Within r2SCAN, ZrIrCu (space group Cmcm) (external pressure of 20 GPa) is found to have a largest Zr–ligand distance in the first coordination shell of 3.285 angstrom and a ΔV/V of -8.462 %. Within r2SCAN, zirconium disilicide (space group Cmcm) (biaxial ε$_{∥}$ = -1%, (001) plane) is found to have a largest Zr–ligand distance in the first coordination shell of 2.948 angstrom and a strain along the (001) plane normal of 0.558 %. Within r2SCAN, Zr$_{4}$CN (space group Cmmm) (biaxial ε$_{∥}$ = -1%, (010) plane) is found to have a largest Zr–ligand distance in the first coordination shell of 2.300 angstrom and a strain along the (010) plane normal of 0.616 %. Within r2SCAN, ZrRhPdAu (space group Pmmm) (uniaxially strained by +0.8% along [010]) is found to have a largest Zr–ligand distance in the first coordination shell of 2.927 angstrom and a mean transverse normal strain of -0.271 %.